Q: What does optB88-vdW give for LiAgCl2 (R-3m) (-0.8% axial strain in the [1-100] direction) (remark: without LO-TO splitting)?
A: The highest optical phonon frequency at Γ is 291 cm-1.

Task: estimate the PBEsol result for GeSi2 (I-4m2) (+0.5% biaxial strain in the (001) plane).
Answer: εzz (z normal to the (001) plane) -0.397 %

Q: What does PET-OMat-S+D3(BJ) (machine-learned potential) give for h-scandium mononitride (P63/mmc)?
A: The isotropic shear modulus μ (Hill approximation) is 74.82 GPa, the Hill-averaged Young's modulus is 194.9 GPa, the νH is 0.303, the polycrystalline P-wave velocity is 8.473 km s⁻¹, the transverse sound velocity vt of the polycrystalline aggregate is 4.506 km s⁻¹ and the Debye temperature ΘD from the average sound velocity is 632.9 K.
Experiment gives ScN (Fm-3m) a Debye temperature of 721 K.

Q: What does PBE give for MgCu3S2Se2 (P3m1)?
A: The mass per unit volume is 4.397 g/cm³, the mean nearest-neighbour distance is 2.333 Å, the lattice parameter along the a axis is 3.833 Å, the unit-cell edge length c is 12.97 Å and the mean distance d_avg of the 4 nearest atoms from the Cu site is 2.333 Å.

Q: What does PBE give for In2NP (P3m1)?
A: The atomic volume is 21.0 Å^3/atom.

Q: What does PBEsol give for Li3Cu4NbO8 (C2/m) (-2.4% axial strain in the [001] direction)?
A: The maximum first-shell bond length around oxygen is 2.147 Å and the average Poisson strain is 0.810 %.

Task: estimate the PBEsol result for TaNbO5 (P21/m) ((001) biaxial strain, ε∥ = +3.6%, ε⊥ = 0).
Answer: energy relative to the unstrained structure 56.49 meV per atom and average in-plane stress (tensile positive) 17.14 GPa

Q: What does PBE give for NiZnInAs (P3m1)?
A: The enthalpy of formation is -0.12 eV atom⁻¹.

Task: estimate the LDA result for 1T-TiSSe.
Answer: electronic density of states near the Fermi level (within about 0.2 eV) 0.293 states/eV per atom and Fermi-surface average of vF 3.878 10⁵ m/s

Task: estimate the PBE+D3(BJ) result for Hf2Pt2SSe7 (P3m1) (biaxially strained by -0.75% in the (0001) plane).
Answer: atomic volume 22.0 Å^3/atom

Q: What does PBEsol give for VO2 (vanadium dioxide) (I4/mmm) (+3% [001] uniaxial strain, lateral dimensions fixed)?
A: The computed band gap Eg is 0.00 eV.
In experiments on unstrained VO2 (monoclinic), the band gap is 0.7 eV (semiconducting phase below 68 C).

Task: estimate the LAK result for a sheet of ZrSn2S6 (+1% biaxial strain in its plane).
Answer: ionization energy 7.21 eV

Task: estimate the PBEsol result for Mg3CdF8 (Cmcm).
Answer: atomic volume 12.0 Å^3/atom

Task: estimate the PET-OMAD-S (machine-learned potential) result for NaMoSO (R3m).
Answer: elastic stiffness coefficient c44 42.46 GPa, νH 0.283, polycrystalline P-wave velocity 5.608 km s⁻¹, transverse sound velocity vt of the polycrystalline aggregate 3.086 km s⁻¹ and Debye temperature ΘD from the average sound velocity 431.8 K

Task: estimate the PBEsol result for Ge5Si9 (R3m) ((10-10) biaxial strain, ε∥ = +1%, ε⊥ = 0).
Answer: mean nearest-neighbour distance 2.387 Å, min. Ge–1NN distance 2.399 Å and maximum first-shell bond length around germanium 2.471 Å

Task: estimate the SCAN result for Mg2SnSiN4 (I-42m) (remark: doubtful: it includes the strain energy of another functional's geometry).
Answer: relative energy vs. I-4 ordering 24.55 meV per atom

Q: What does GW (G0W0@PBE) give for GaAlN2 (P3m1) (biaxially strained by +2% in the (0001) plane)?
A: The computed smallest valence-to-conduction band gap at the same k-point is 4.018 eV.

Task: estimate the r2SCAN result for Ga6AlP2As5 (R3m) (+2% [0001] uniaxial strain, lateral dimensions fixed).
Answer: harmonic mean of the directional hole effective masses 0.174 m0, energy relative to the unstrained structure 4.160 meV per atom and σ (uniaxial, tension positive) 3.093 GPa

Q: What does HSE06 give for HfSnS3Se (P3m1) (+1.2% axial strain in the [1-100] direction)?
A: The computed band gap Eg is 1.21 eV.

Q: What does PBE give for Ho9Co2P4 (P4/mbm)?
A: The enthalpy of formation is -0.90 eV atom⁻¹.

Task: estimate the PW91 result for stannite Cu2HgSiTe4 (I-42m) (+1.5% axial strain in the [110] direction).
Answer: atomic volume 28.9 Å^3/atom

Q: What does rVV10 give for Y2PF3 (Cmmm)?
A: The enthalpy of formation is -3.03 eV atom⁻¹.

Q: What does PET-MAD-S 1.6 (machine-learned potential) give for Y2TlAs3 (P-6m2)?
A: The elastic stiffness coefficient c11 is 105.2 GPa, the elastic stiffness coefficient c12 is 38.83 GPa, the elastic stiffness coefficient c13 is 44.99 GPa, the elastic stiffness coefficient c33 is 128.1 GPa and the elastic stiffness coefficient c44 is -50.71 GPa.

Q: What does vdW-DF-cx give for SnWSe4 (P2/m)?
A: The electronic density of states near the Fermi level (within about 0.2 eV) is 0.367 states/eV per atom.

Q: What does PBE give for MoSi7C8 (R3m) (at 6 GPa)?
A: The volume strain εV is -2.643 %.

Task: estimate the PW91 result for W2RuFe3 (Ama2) (biaxially strained by +1% in the (010) plane) (remark: doubtful).
Answer: total magnetic moment per atom 0.35 μB/atom

Task: estimate the LAK result for CrSi4NbN6 (P-3m1).
Answer: total magnetic moment per atom 0.38 μB/atom

Q: What does LDA give for Fe3PdPt3Ni5 (Pmmm)?
A: The electronic density of states near the Fermi level (within about 0.4 eV) is 0.993 states/eV per atom, the spin polarization around the Fermi energy is -49.81 % and the largest local magnetic moment (spin contribution) is 2.980 μB.

Task: estimate the LDA result for rock-salt CdTe (Fm-3m).
Answer: electronic density of states near the Fermi level (within about 0.2 eV) 0.478 states/eV per atom and Fermi-surface average of vF 5.569 10⁵ m/s

Q: What does PBEsol give for AlGa3O6 (R3) (biaxially strained by +0.8% in the (10-10) plane) (remark: doubtful)?
A: The harmonic mean of the directional hole effective masses is 1.408 m0.

Task: estimate the LDA result for ZrS2 (zirconium(IV) sulfide) (P21/c).
Answer: computed smallest valence-to-conduction band gap at the same k-point 0.907 eV

Q: What does r2SCAN give for MnS (manganese(II) sulfide) (Cmc21)?
A: The largest local magnetic moment (spin contribution) is 4.172 μB.
Experiment gives MnS (α, Fm-3m) an ordered moment of 5 μB (for Mn, low temperature, neutron diffraction).